- the first transition state in the aqueous cleavage of the Si-O bond of Si(OH)3-OSn(OH)3 (a cluster model of a silicate of Sn) by OH⁻, 3 further explicit waters, etchant at 1 mol/L, associative path; at this point: Si-O forms and 2 H transfers: B3LYP-D4/C-PCM distance between the central Si and the leaving O 1.706 Å, imag. freq. (abs. value) 1190 cm⁻¹, forming Si–O bond distance 1.889 Å, angle between the incoming and leaving groups at the reaction center 88 deg
- N on S's site beside N on S's site in the same plane in free-standing monolayer 2H-WS2: HSE06 hybrid DFT (remark: a lower bound, as the guest's own compounds aren't counted; not checked against measurements) E_form of the neutral defect, W-rich, N reference: N2 gas 1.16 eV, E_form of the neutral defect, S-rich, N reference: N2 gas 3.91 eV
- initially bare amorphous HfO2, after adsorbing 0.8 HCl per nm², 1.20 nm² cell: r²SCAN+rVV10 (remark: from a provisional projection; one patch of a glass that a learned potential made) bond-averaged Cl-Hf ICOHP for added Cl atoms with Hf coordination number 1 -5.40 eV, ⟨ICOBI⟩(Cl–Hf), added Cl, CN_Hf = 1 0.90
- amorphous phase of In-Ga-Zn-O with 4:2:3 cation stoichiometry, O atom (bonded to 2 In and 1 Zn; to 3 In and 1 Zn without the defect; 2.57 Å from the defect) at an O vacancy holding one H (charge -1; as H on metal; the missing O was bonded to 1 In, 1 Ga and 2 Zn; nearest metals Ga at 1.7 Å, Zn at 2.1 Å, In at 2.5 Å, Zn at 2.9 Å and Zn at 3.5 Å): r2SCAN meta-GGA (remark: not checked against measurements; a learned potential made the glass; it may ionize in a larger cell; metals trap two of the electrons, and in HSE06 such forms are almost never as stable as charge +1; without the cell's charged background, about 0.2 eV higher per unit of positive charge; with the core hole its sign may differ) initial-state chemical shift of the O 1s binding energy from its mean in the defect-free film 0.47 eV, initial-state O 1s core-level binding energy shift relative to the same atom in the defect-free structure -0.04 eV
- loss of one N atom from adsorbed NBN to the Mo(110) surface, leaving BN* and N*: r²SCAN+rVV10//rev-vdW-DF2 (remark: the same calculation in rev-vdW-DF2 missed its lab check) intrinsic activation energy of the surface step, from the adsorbed reactant 1.04 eV
- amorphous InGaZnO4 of low density (5.53 g/cm³), O atom (bonded to 3 Ga; 3.29 Å from the defect) at an O vacancy holding one H (charge +1; as H on metal; the missing O was bonded to 1 Ga and 2 Zn; nearest metals Zn at 2.1 Å, Ga at 2.2 Å, Zn at 2.5 Å, Zn at 3.3 Å and Ga at 3.8 Å): LAK on r²SCAN geometries (remark: such values missed their lab check; a learned potential made the glass; includes a lasting rearrangement of the glass) NQCC C_Q for ¹⁷O 4.05 MHz
- the reaction Ru(Me-amd)2* → Ru(Me-amd)* + Me-amd* on Ru(0001), Me-amd: N,N'-dimethylacetamidinate: optB88-vdW//rev-vdW-DF2 (remark: the same calculation in rev-vdW-DF2 missed its lab check) intrinsic activation energy of the surface step, from the adsorbed reactant 0.61 eV
- pristine cobalt (0001) substrate, C atom (bonded to H and 2 C, and to Co of the surface; C-C 1.42 to 1.44 Å, C-surface Co 2.04 Å; one of 3 alike) of intact adsorbed aniline, coverage 1.19 per nm²: r²SCAN on r²SCAN+rVV10 geometries ground-state q_Bader(C) -0.08 e, Bader charge on C in the core-hole state, including the charge of the hole -1.26 e, gain in QTAIM electron population of the adsorbate due to the core hole (exaggerates the charge transfer) 0.86, full span of initial-state C 1s XPS shifts within the set of like atoms (highest − lowest) 0.09 eV